DFT results

Within PBEsol, stannite-type Ag2ZnSnS4 is found to have a second-order elastic constant C44 of 26.25 GPa, a Poisson's ratio (Hill) of 0.370, a vL (polycrystal) of 4.305 km s⁻¹, a polycrystalline transverse sound velocity of 1.958 km s⁻¹ and a θD from elastic constants of 233.7 K. Within PBEsol, Fe2IrRh3Pt3 (Cm) (remark: not the ground state) is found to have a volume per atom of 13.7 Å³/atom. Within MS0, SrZn2Sn2 (P2_1/m, no. 11) (remark: doubtful: it includes the strain energy of another functional's geometry) is found to have a ΔHf of -0.41 eV atom⁻¹. A Br dopant on a Te site (Br_Te) (site 2 of 4) in Cd4ZnSTe4 (Cm, no. 8) (1 of 12 replaced) was studied in HSE06, where its calculated largest gap near EF equals 0.818 eV and its calculated occupied-unoccupied gap equals 0.000 eV. CaP3 (110) (C2/m, no. 12) (t_film = 10.6 Å) was studied in HSE06, where its DOS within ~0.2 eV of EF equals 0.340 states/eV per atom. Within BLYP, a (11-20)-oriented film of SrGeF (with a thickness of about 8 Å, orientation given in the ordered crystal's own axes) is found to have a VBM depth below vacuum of 2.69 eV. A Ga dopant on a Cu site (Ga_Cu) in CuO (P4_2/mmc, no. 131) (1 of 16 replaced) was studied in r2SCAN, where its ΔE_sub equals -1.50 eV. Within rev-vdW-DF2, CuAgC8N6 (Cm, no. 8) (remark: doubtful) is found to have a reciprocal of the direction-averaged inverse hole effective mass of 2.154 mₑ. Within SG4, Y3Ga (Cmmm, no. 65) is found to have a DOS within ~0.4 eV of EF of 1.131 states/eV per atom. Within HSE06, a neutral Mg vacancy (14-fold site) in Mg3Pd4Sb (R-3m) (32-atom cell) is found to have a DOS within ~0.4 eV of EF of 0.254 states/eV per atom. Within HSE06, Sr substituting for La in LaYRu2Si2 (P4mm) (25% Sr) is found to have a DOS within ~0.4 eV of EF of 0.471 states/eV per atom. Within rev-vdW-DF2, a neutral C interstitial defect (C_i) in La3InO3 (C2/m, no. 12) (28-atom cell, chemical potentials of the pure elements) (remark: doubtful: it includes the strain energy of another functional's geometry) is found to have a formation energy E_f of 1.50 eV. Within HSE06, a Cl dopant on a Br site (Cl_Br) (next to 2 K, 3 Rb and 1 Tl) in Rb2KTlBr4 (P2/m, no. 10) (1 of 16 replaced) is found to have a ΔE_sub of -0.24 eV. Within r2SCAN, a neutral Sr vacancy in Sr6IrPt (P-31c) (32-atom cell) is found to have a DOS within ~0.4 eV of EF of 0.586 states/eV per atom. Within MACE-MPA-0+D3(BJ) (machine-learned potential), Al2InSi3C3N3 (P31m) is found to have a volume per atom of 11.0 Å³/atom. Within PBEsol, a Re dopant on a Mg site (Re_Mg) in chalcopyrite MgSiAs2 (1 of 16 replaced) is found to have a ΔE_sub of 4.16 eV. Ca3MgO8 (R-3, no. 148) was studied in SevenNet-l3i5 (machine-learned potential), where its incompressibility equals 81 GPa. A nanosheet of AsSe2 was studied in mBEEF, where its E_vac − E_CBM equals 4.20 eV. A F dopant on an O site (F_O) (next to 2 Ti) in Sr3ScTi2O9 (P-3m1, no. 164) (1 of 18 replaced) was studied in r2SCAN, where its ΔE_sub equals -3.46 eV. Within optPBE-vdW, the (110) surface of CrMn2Co (P4/mmm) (6.0 Å film) (remark: doubtful: it includes the strain energy of another functional's geometry) is found to have an E_surf of 2.56 J/m2. Within PBEsol, Zn8SeTe7 (Pmm2) is found to have a volume per atom of 27.2 Å³/atom. Within r2SCAN, an Al dopant on a Mg site (Al_Mg) (next to 2 Ag, 1 Au, 5 La and 4 Mg) in Mg4La2AuAg (Amm2, no. 38) (1 of 16 replaced) is found to have a cell parameter a of 8.075 Å, a lattice constant b of 4.644 Å, a lattice parameter c of 10.54 Å, an avg. dopant–NN distance (12 neighbors) of 3.235 Å and an atomic volume change ΔΩ/Ω0 of -1.100 %. GaAl3Sb4 (Cc, no. 9) was studied in HSE06, where its calculated largest gap near EF equals 1.614 eV and its calculated occupied-unoccupied gap equals 1.614 eV. Hf2AsP (R3m, no. 160) was studied in r2SCAN+SOC, where its DOS within ~0.4 eV of EF equals 0.177 states/eV per atom.